{"formula": "Ga2BP3", "sg": "Cc", "xc": "HSE06@PBE", "calculated band gap Eg [eV]": 1.76}